Calculated properties

| compound | symmetry | system | functional | D(E) averaged from about 0.4 eV below to about 0.4 eV above EF [states/eV per atom] |
|---|---|---|---|---|
| barium lanthanum aluminum silicide BaLaAl2Si2 | P6/mmm | neutral V_Al center, calculated in a cell of 36 atoms | PW91 | 0.618 |
| Ta3WO8 | C2/m | - | DFT-PBEsol | 0.410 |